Simulation summary

Task: estimate the DFT (r2SCAN) result for Gd12Ga4O23 in #6.
Answer: bulk modulus 135 GPa

Q: What does DFT (r2SCAN) give for AuHf4Te8 in #164?
A: The net magnetic moment μ is 0.00 μB per atom.

Task: estimate the DFT (r2SCAN) result for LaRu2AsN in #63.
Answer: net magnetic moment μ 0.00 μB per atom

Q: What does DFT (r2SCAN) give for K3AlO3 in C2/m?
A: The net magnetic moment μ is 0.00 μB per atom.